Simulation summary

Crystal & Space group & Case & Theory & Result \\
\hline
TiS3 & P21/m, No. 11 & - & LDA & G_VRH 27.12 GPa; Hill-averaged Young's modulus 68.69 GPa; Voigt-Reuss-Hill Poisson ratio ν_VRH 0.266 \\
NiCu3 & R-3m & (11-20) surface, 3.7 Å film & MEAM (force field) & surface energy σ 1.51 J m-2 \\